Calculated properties

With rev-vdW-DF2, we obtain for Mo(111) with adsorbed Mo(CH2CHCH2) a Bader net charge Q_ads of -0.36 e, a work function change upon adsorption at one adsorbate per 1.2 nm² of -0.29 eV and a harmonic ν_max of the adsorbate of 3040 cm⁻¹.
With r²SCAN+rVV10, we obtain for EtOH adsorbed on hydroxylated monoclinic HfO2(-111), with 2.3 terminal OH, 2.3 bridging OH and 2.3 H2O per nm² (coverage 0.76 per nm², intact) a sum of the net atomic Bader charges over the adsorbate of 0.04 e and a vacuum-level change caused by the adsorbate of -0.49 eV.
With r²SCAN+rVV10, we obtain for the SiH4/cubic TaN(100) adsorption system (bare surface, distorted) (intact molecule, surface coverage 0.65 nm^-2) (remark: distant slab atoms move, so it may depend on the cell's size; the thin slab distorts; the surface is metastable, as it has a lower form; at best metastable, as a reacted form is lower in r2SCAN+rVV10) a sum of the net atomic Bader charges over the adsorbate of 0.15 e and a ΔΦ_ads of 0.05 eV.
Calculations on acetic acid adsorbed on bare TiN(111), ending in Ti (intact molecule, surface coverage 1.08 nm^-2) with r²SCAN+rVV10 (remark: the slab's magnetism is unchecked; the slab's magnetism is probably much exaggerated; at best metastable, as a reacted form is lower in r2SCAN+rVV10) yield a sum of the net atomic Bader charges over the adsorbate of -1.30 e, a ΔΦ_ads of -0.90 eV and an unsigned net spin moment of the adsorbate by Hirshfeld population analysis of 0.07 μB.
With rev-vdW-DF2, we obtain for Si2H6 adsorbed on Ni/Si-terminated NiSi(111) precovered with 1.9 (Cp) per nm² (1.54 nm² cell) a Bader net charge Q_ads of -0.06 e, a work-function difference between the surface with and without the adsorbate of 0.10 eV and a harmonic ν_max of the adsorbate of 2164 cm⁻¹.
With r²SCAN+rVV10, we obtain for Hf(NEt2)4 adsorbed on amorphous Al2O3 with 7.2 OH per nm² (intact molecule, surface coverage 0.45 nm^-2) (remark: one small patch, and a learned potential made the glass; the surface is metastable, as it has a lower form; at best metastable, as a reacted form is lower in r2SCAN+rVV10) a sum of the net atomic Bader charges over the adsorbate of 0.01 e and a vacuum-level change caused by the adsorbate of 0.23 eV.
With rev-vdW-DF2, we obtain for cyclo[CH2CH2CHCHCH] adsorbed on Si-terminated C49-TiSi2(021) (axes a < c < b) a Bader net charge Q_ads of -0.64 e, a work function change upon adsorption at one adsorbate per 1.36 nm² of -0.52 eV and a harmonic ν_max of the adsorbate of 3111 cm⁻¹.
With r²SCAN+rVV10, we obtain for atomic H adsorbed on graphite(0001) (coverage of 0.77 nm⁻²) a sum of the net atomic Bader charges over the adsorbate of 0.04 e, a ΔΦ_ads of -0.18 eV and an unsigned net spin moment of the adsorbate by Hirshfeld population analysis of 0.05 μB.
With rev-vdW-DF2, we obtain for SiClCH3 adsorbed on Si-terminated MnP-type RhSi(011) (axes b < a < c) (remark: some starts fell apart, so it may be short-lived) a Bader net charge Q_ads of 0.45 e, a work function change upon adsorption at one adsorbate per 1.58 nm² of -0.11 eV and a harmonic ν_max of the adsorbate of 3011 cm⁻¹.
Calculations on H2S adsorbed on amorphous Ta2O5 with 4.7 OH per nm² (coverage 0.79 per nm², intact) with r²SCAN+rVV10 (remark: one small patch, and a learned potential made the glass; the surface is metastable, as it has a lower form) yield a sum of the net atomic Bader charges over the adsorbate of 0.08 e and a vacuum-level change caused by the adsorbate of -0.02 eV.
With r²SCAN+rVV10, we obtain for Hf(NEtMe)4 adsorbed on bare α-quartz SiO2(0001), closed by siloxane bridges (coverage 0.70 per nm², intact) a sum of the net atomic Bader charges over the adsorbate of 0.03 e and a vacuum-level change caused by the adsorbate of 0.06 eV.
With rev-vdW-DF2, we obtain for the CHOH adsorbate on the Si termination of hexagonal MoSi2(10-11) a Bader net charge Q_ads of -1.01 e, a work function change upon adsorption at one adsorbate per 1.07 nm² of -0.01 eV and a harmonic ν_max of the adsorbate of 3447 cm⁻¹.
With rev-vdW-DF2, we obtain for ring-C6 adsorbed on Al/Ni-terminated NiAl(110) (ring-C6: a ring of bare carbon atoms) a Bader net charge Q_ads of -3.20 e, a work function change upon adsorption at one adsorbate per 0.94 nm² of 0.23 eV and a harmonic ν_max of the adsorbate of 1185 cm⁻¹.
With rev-vdW-DF2, we obtain for cyclo[CH2CHCHCHCHCH] adsorbed on Ru(0001) precovered with 9.8 O per nm² (1.02 nm² cell) (remark: an adsorbed state may be short-lived) a Bader net charge Q_ads of 0.01 e, a work-function difference between the surface with and without the adsorbate of -1.20 eV and a harmonic ν_max of the adsorbate of 3112 cm⁻¹.
With r²SCAN+rVV10, we obtain for NEt3 adsorbed on bare Cu2O(111) (intact molecule, surface coverage 0.81 nm^-2) a sum of the net atomic Bader charges over the adsorbate of 0.12 e and a vacuum-level change caused by the adsorbate of -1.08 eV.
With r²SCAN+rVV10, we obtain for Hf(NEtMe)4 adsorbed on Si0.5Ge0.5(100)-(2×1), with one Cl on each dimer atom (coverage 0.41 per nm², intact) (remark: the gap nearly closes, so it's sensitive to the cell and method; one random arrangement of the alloy) a sum of the net atomic Bader charges over the adsorbate of 0.05 e and a vacuum-level change caused by the adsorbate of -0.08 eV.
With rev-vdW-DF2, we obtain for SiHF2 adsorbed on Si-terminated TaSi2(10-12) a Bader net charge Q_ads of -0.54 e, a work function change upon adsorption at one adsorbate per 1.53 nm² of 0.26 eV and a harmonic ν_max of the adsorbate of 1513 cm⁻¹.
With rev-vdW-DF2, we obtain for chd adsorbed on Ir(111) precovered with 11.6 F per nm² (1.03 nm² cell, chd: 1,3-cyclohexadiene) a Bader net charge Q_ads of 0.62 e, a work-function difference between the surface with and without the adsorbate of -1.74 eV and a harmonic ν_max of the adsorbate of 3111 cm⁻¹.
With rev-vdW-DF2, we obtain for Mo(HCl)(NH)Cl2* on the Mo/N-terminated β-Mo2N(001) surface (remark: some starts fell apart, so it may be short-lived) a Bader net charge Q_ads of -0.91 e, a work function change upon adsorption at one adsorbate per 1.08 nm² of -0.38 eV and a harmonic ν_max of the adsorbate of 3360 cm⁻¹.
With r²SCAN+rVV10, we obtain for H2Se on Si(100)-(2×1) with each dimer atom capped by a single Cl (intact molecule, surface coverage 0.85 nm^-2) a sum of the net atomic Bader charges over the adsorbate of 0.02 e and a vacuum-level change caused by the adsorbate of 0.11 eV.
Calculations on adsorbed SiClF on the Ni-terminated (100) surface of δ-Ni2Si (axis convention b < a < c) with rev-vdW-DF2 yield a Bader net charge Q_ads of 0.08 e, a work function change upon adsorption at one adsorbate per 1.05 nm² of 0.25 eV and a harmonic ν_max of the adsorbate of 815 cm⁻¹.
With r²SCAN+rVV10, we obtain for adsorbed H2O on β-Si3N4(0001) with surface Si–H and NH densities of 6.0 and 6.0 nm⁻² (intact molecule, surface coverage 0.67 nm^-2) a sum of the net atomic Bader charges over the adsorbate of -0.02 e and a vacuum-level change caused by the adsorbate of -0.10 eV.
Calculations on NH3 adsorbed on the bare (0001) facet of Co (intact molecule, surface coverage 1.19 nm^-2) with r²SCAN+rVV10 yield a sum of the net atomic Bader charges over the adsorbate of 0.10 e, a ΔΦ_ads of -1.10 eV and an unsigned net spin moment of the adsorbate by Hirshfeld population analysis of 0.03 μB.
With rev-vdW-DF2, we obtain for adsorbed H atom on CO-precovered Rh(111), CO precoverage 6.0 × 10¹⁴ cm⁻² (cell cross-section 1.01 nm^2) a Bader net charge Q_ads of -0.14 e, a work-function difference between the surface with and without the adsorbate of 0.00 eV and a harmonic ν_max of the adsorbate of 1138 cm⁻¹.